First-principles data

tetragonal Ag₈As (I4/mmm) | GGA-PBEsol | average DOS within approximately ±0.2 eV of the Fermi level 0.285 states/eV per atom | polycrystalline shear modulus in the Voigt-Reuss-Hill approximation 27.50 GPa | VRH-averaged elastic modulus E 76.42 GPa | elastic tensor component C11 160.3 GPa | elastic tensor component C12 78.48 GPa | elastic tensor component C13 107.9 GPa
hexagonal AlY₆Te₂(101̄0) surface (P6̄2m), t_film = 14.2 Å | HSE | WF 3.00 eV
monoclinic WNb₂SeS₅ (Cm) | HSE06+D3(BJ) (remark: doubtful: it includes the strain energy of another functional's geometry) | energy relative to the composition-weighted average of Nb₂WSe₆ and Nb₂WS₆ in their C2/m forms 4.602 meV/atom
BaRu2BP (I4mm) | PET-OMAD-S (machine-learned potential) | lowest q = 0 optical phonon frequency ν_opt (minus sign if imaginary) 82.47 cm^-1
rhombohedral W₃Ta₅ (R32) | EAM (force field) | shear sound speed (polycrystalline) 2.270 km s⁻¹ | Debye temperature (elastic) 291.9 K
monoclinic BiSb₃Se₄Te₂ (Cm) | r2SCAN+D3(BJ) | cell parameter a 7.185 Å | lattice parameter b 12.43 Å | unit-cell parameter c 19.83 Å
trigonal AlIn₃N₃P (P3m1), Sn replacing In (Sn_In) (next to 4 N), 1 of 12 replaced | r²SCAN | substitutional energy 1.06 eV
orthorhombic ordered W₀.₇₅Mo₀.₂₅Ge₀.₂₅Si₁.₇₅ (Imm2), neutral Ge on the Si site (Ge_Si) (site 2 of 5), supercell of 36 atoms | r²SCAN | average DOS within approximately ±0.4 eV of the Fermi level 0.111 states/eV per atom
tetragonal AlZnCuNi(1 1 0) surface (P4mm), t_film = 8.2 Å | HSE | average DOS within approximately ±0.2 eV of the Fermi level 0.294 states/eV per atom
YHOS (P21/m), (010) surface, 9.7 Å film | GGA-PBEsol | EA 2.22 eV
orthorhombic WUC₂(0 0 1) surface (Pnma), t_film = 5.5 Å | r²SCAN | average DOS within approximately ±0.2 eV of the Fermi level 0.985 states/eV per atom
orthorhombic InIrSc₂O₈ (Cmmm), neutral O vacancy (V_O) (next to 1 Ir), 24-atom cell, chemical potentials of the pure elements | r2SCAN+D3(BJ)-ATM | formation enthalpy 2.00 eV
tetragonal SnNiRhLaAs(1 0 0) surface (P4/nmm), t_film = 4.3 Å | vdW-DF-cx | average DOS within approximately ±0.2 eV of the Fermi level 0.708 states/eV per atom
tetragonal ordered MoGe₀.₅Si₁.₅ (P4mm) | LDA | average DOS within approximately ±0.4 eV of the Fermi level 0.154 states/eV per atom
tetragonal AgZrHf (P4/mmm) | PET-MAD-S 1.6 (machine-learned potential) | elastic tensor component C44 74.08 GPa | Poisson's ratio νH in the Hill approximation 0.305 | polycrystalline P-wave velocity 4.002 km s⁻¹ | shear sound speed (polycrystalline) 2.119 km s⁻¹ | Debye temperature (elastic) 255.9 K
RhFe₅, thin (100)-oriented layer, ca. 13 Å thick, outermost iron exchanged for osmium | HSE | calculated band gap Eg 0.00 eV
tetragonal Er₂Mg (I4/mmm) | PBEsol+U | average volume per atom 32.8 A^3/atom
orthorhombic Ga₃Sr₂ (Fdd2), Sn replacing Ga (Sn_Ga) (10-fold site), 1 of 18 replaced | r²SCAN | average DOS within approximately ±0.4 eV of the Fermi level 0.455 states/eV per atom
monoclinic ordered Sn₀.₀₆₂₅Ge₀.₇₅Si₀.₁₈₇₅ (Pm), P replacing Ge (P_Ge) (site 12 of 12), 1 of 24 replaced | LDA (remark: doubtful: it includes the strain energy of another functional's geometry) | substitutional energy 0.06 eV
rhombohedral PtSrBaSi(112̄0) surface (R3m), t_film = 4.3 Å | r²SCAN | average DOS within approximately ±0.2 eV of the Fermi level 0.874 states/eV per atom
tetragonal ErSF(1 0 0) surface (P4/nmm), t_film = 3.7 Å | sX-LDA (remark: not the ground state) | calculated band gap Eg 3.78 eV
W2Co2NiRh (C2) | SevenNet-l3i5 (machine-learned potential) | frequency of the highest optical mode at Γ in the computed cell 221.8 cm^-1
monoclinic ordered BaCu₂Te₁.₂₅Se₀.₇₅ (Pm) | GGA-PBEsol | hole effective mass mh* harmonically averaged over directions 0.289 m₀ | energy relative to the composition-weighted average of BaCu₂Te₂ and BaCu₂Se₂ in their Pnma forms 6.504 meV/atom
orthorhombic Y₃Mg₅ (Cmmm), neutral Mg vacancy (V_Mg) (site 2 of 3), 32-atom supercell, Y-rich conditions | r²SCAN | formation enthalpy 1.30 eV